O-site vacancy in amorphous quaternary In–Si–Zn–O, In:Si:Zn = 3:1:2 by r2SCAN (remark: a learned potential made the glass; probably too shallow; leaves out levels buried in the valence band; some of its traps are shallow in r2SCAN, and may ionise in a larger cell) -> site-to-site standard deviation of the filled Kohn-Sham defect level, q = 0 0.28 eV
an O vacancy holding one H in amorphous In-Sn oxide (In:Sn = 5:1) by HISS (remark: a learned potential made the glass; not checked against measurements; leaves out levels buried in the valence band; some of its traps are shallow in r2SCAN, and may ionise in a larger cell) -> site-to-site standard deviation of the filled Kohn-Sham defect level, q = -1 0.29 eV
an O vacancy holding one H in amorphous In-Sc oxide (In:Sc = 5:1) by HISS (remark: a learned potential made the glass; not checked against measurements; leaves out levels buried in the valence band; some of its traps are shallow in r2SCAN, and may ionise in a larger cell) -> site-to-site standard deviation of the filled Kohn-Sham defect level, q = -1 0.38 eV
V_O+H complex in a-InTaO with In:Ta = 5:1 by HSE06 (remark: a learned potential made the glass; not checked against measurements; leaves out levels buried in the valence band) -> site-to-site standard deviation of the filled Kohn-Sham defect level, q = -1 0.20 eV